r2SCAN predicts that AlCuPd₆ [No. 123] has a real part of the dielectric constant at a wavelength of 633 nm of -11 and an Im(ε) at 633 nm of 19.
r2SCAN predicts that B₁₂BaLa [No. 123] has an interband part of Im ε(ω) at a photon energy of 0.5 eV of 14, an interband part of Im ε(ω) at a photon energy of 0.75 eV of 4.4, an interband part of Im ε(ω) at a photon energy of 1 eV of 1.3, an interband part of Im ε(ω) at a photon energy of 1.25 eV of 0.55, an interband part of Im ε(ω) at a photon energy of 1.5 eV of 0.32 and an interband part of Im ε(ω) at a photon energy of 2 eV of 0.71.
r2SCAN+rVV10 predicts that Tl2Sc2PaS6 [C2/m] has a saturation magnetization of 0.041 T.
r2SCAN predicts that Cu₅Ni [No. 12] has a V_zz(Ni) of 0.28 ×10²¹ V/m², a Ni quadrupolar asymmetry parameter η_Q of 0.70, a Ni NQCC (absolute value) of 1.10 MHz and a maximum nickel nuclear quadrupole resonance (NQR) frequency of 0.594 MHz.
r2SCAN gives Cu₂Ni₃Zn₂ [No. 12] a shear modulus μ of 60.7 GPa, a Young's modulus (Y) of 163 GPa, a lateral contraction ratio ν of 0.34, a density ρ of 9.02 g/cm3, a bulk modulus of 169 GPa and an A^U of 2.0.
r2SCAN predicts that N₄PuSm₂ [No. 55] has a Pu spin moment magnitude (with SOC, without 4f moments) of 1.85 μ_B.
r2SCAN+rVV10 gives Cl₆NaScSn [No. 163] a m_e* (∥ ab) of 1.7 m₀ and a c-axis electron effective mass of 1.2 m₀.
r2SCAN gives Co₃MnN₄ [No. 121] a volume scaling exponent of the magnetic moment of 2.99 and a bulk modulus of 159 GPa.